Calculated properties

With r²SCAN+rVV10 with HSE06 band edges, we obtain for F-43m SiGe(110) on F-43m GaAs(110) a valence band offset E_v(SiGe) − E_v(GaAs) of 0.217 eV and a conduction band offset E_c(SiGe) − E_c(GaAs) of -0.0811 eV.

With r²SCAN+rVV10 with HSE06 band edges, we obtain for Fm-3m ZrO2 (111)/P6_3/mmc Sc2O2S (0001) a valence band offset E_v(ZrO2) − E_v(Sc2O2S) of -1.28 eV and a conduction band offset E_c(ZrO2) − E_c(Sc2O2S) of 0.474 eV.

Calculations on P-3c1 Mg4Nb2O9 (0001)/I-42d SiO2 (101) with r²SCAN+rVV10 with HSE06 band edges yield a valence band offset E_v(Mg4Nb2O9) − E_v(SiO2) of 1.16 eV and a conduction band offset E_c(Mg4Nb2O9) − E_c(SiO2) of -1.42 eV.

Calculations on P-6m2 GaSe (0001)/P6_3/mmc WSe2 (0001) with r²SCAN+rVV10 with HSE06 band edges yield a valence band offset E_v(GaSe) − E_v(WSe2) of -0.354 eV and a conduction band offset E_c(GaSe) − E_c(WSe2) of 0.0112 eV.

With r²SCAN+rVV10 with HSE06 band edges, we obtain for I-43d Bi4Ge3O12 (110)/I-43d Bi4Si3O12 (110) a valence band offset E_v(Bi4Ge3O12) − E_v(Bi4Si3O12) of 0.284 eV and a conduction band offset E_c(Bi4Ge3O12) − E_c(Bi4Si3O12) of 0.0313 eV.

Calculations on P2/c InNbO4(110) on F-43m CdSe(110) with r²SCAN+rVV10 with HSE06 band edges yield a valence band offset E_v(InNbO4) − E_v(CdSe) of -2.14 eV and a conduction band offset E_c(InNbO4) − E_c(CdSe) of 1.34 eV.

With r²SCAN+rVV10 with HSE06 band edges, we obtain for I4_1/a CaMoO4 (112)/Fd-3m Si (111), lattice match 2 a valence band offset E_v(CaMoO4) − E_v(Si) of -4.07 eV and a conduction band offset E_c(CaMoO4) − E_c(Si) of -0.363 eV.

With r²SCAN+rVV10 with HSE06 band edges, we obtain for Fm-3m Ar (111)/P-3m1 CaMg2N2 (0001) a valence band offset E_v(Ar) − E_v(CaMg2N2) of -7.84 eV and a conduction band offset E_c(Ar) − E_c(CaMg2N2) of -0.734 eV.

With r²SCAN+rVV10 with HSE06 band edges, we obtain for P6_3mc InN (11-20)/C2/m AlNbO4 (001) a valence band offset E_v(InN) − E_v(AlNbO4) of 2.00 eV and a conduction band offset E_c(InN) − E_c(AlNbO4) of -2.43 eV.

With r²SCAN+rVV10 with HSE06 band edges, we obtain for Fm-3m CaS (100)/Pnnm FeP2 (010), lattice match 2 a valence band offset E_v(CaS) − E_v(FeP2) of -0.545 eV and a conduction band offset E_c(CaS) − E_c(FeP2) of 1.24 eV.

With r²SCAN+rVV10 with HSE06 band edges, we obtain for R-3m BaTiF6 (11-20)/C2/c SrSiO3 (10-1) a valence band offset E_v(BaTiF6) − E_v(SrSiO3) of -2.66 eV and a conduction band offset E_c(BaTiF6) − E_c(SrSiO3) of -2.48 eV.

Calculations on Pnma Li3PO4(100) on P63mc AlN(10-10) with r²SCAN+rVV10 with HSE06 band edges yield a valence band offset E_v(Li3PO4) − E_v(AlN) of -3.19 eV and a conduction band offset E_c(Li3PO4) − E_c(AlN) of -0.866 eV.